DFT results

crystal & symmetry & case & theory & result \\
\hline
LiNa$_3$S$_4$ & P-6m2 & under uniaxial strain of -1% in the [0001] direction & GGA-PBEsol & cell parameter a 4.322 angstrom; lattice constant c 10.07 angstrom; calculated density 2.081 g/cm³; mean distance to the closest neighbouring atom 2.471 angstrom; minimum first-shell distance around Li 2.714 angstrom; d$_{max}$ from Li to its first coordination shell 2.714 angstrom \\
macedonite (TiPbO$_3$) & - & - & GW (G0W0@PBEsol) & theoretical minimum direct band gap 3.971 eV \\